Compound, Space group, Functional, Sommerfeld coefficient γ [mJ/(mol K²)]
ThCr2Si2-type Rh2BaAs2, -, PBEsol with the coupling to phonons, 10.74
BaCdSi, P-6m2, PBEsol with the coupling to phonons, 6.06
ThPb, Fm-3m, PBEsol with the coupling to phonons, 1.63
RbCd2Bi2, I4/mmm, PBEsol with the coupling to phonons, 8.66
MS2-LiB, "P63/mmc, No. 194", PBEsol with the coupling to phonons, 1.11
cubic CdRuLuH6, "F-43m, No. 216", PBEsol with the coupling to phonons, 31.59